Computed values

HfZrSi₂O₈ [I4̄m2, #119], uniaxial [001] strain of +2% by DFT (PBE) => mean transverse strain -0.624 %
LiNO₃ [R3m, #160] by PBE+D3(BJ) => computed smallest direct gap 2.578 eV
PbSi₂C₃ [P6₃mc, #186], (112̄0) plane strained biaxially by -3% by mBJ => computed band gap 0.7 eV
HfO₂ [P4₂/nmc, #137] by DFT (PBE) => formation energy -3.4 eV per atom; vs experiment: HfO2 (phase not stated): formation enthalpy -1114 kJ/mol (298 K)
Se [P3₁21, #152], uniaxial [112̄0] strain of +2% by PBE+D3(BJ) => computed band gap 0.5 eV; vs experiment: unstrained Se (hexagonal, P3121): band gap 1.77 eV
InBSb₂ [R3m, #160] by DFT (PBEsol) (remark: doubtful) => mean Fermi velocity 4.639 10⁵ m/s
SrPbTi₂O₆ [P4/mmm, #123], (001) plane strained biaxially by +1% by DFT (PBE) (remark: doubtful) => hole mass (harmonic mean over directions) 1.725 m_e
Cu3S4 [Fd-3m] by MACE-MPA-0 (machine-learned potential) => formation energy 0.0 eV per atom
Pb3CdSSe3 [R3m], -2% biaxial strain in the (0001) plane by DFT (PBE) => computed band gap 0.3 eV
YSc2AlN4 [P1] by DFT (PBEsol) => formation energy -1.7 eV per atom
GaBP2 [P3m1], -1% biaxial strain in the (0001) plane by PW91 => lowest optical phonon at the zone centre (negative if imaginary) 115.9 cm⁻¹
Sn₂S₃Se [Cm, #8], at 3 GPa by DFT (LDA) => hole mass (harmonic mean over directions) 0.945 m_e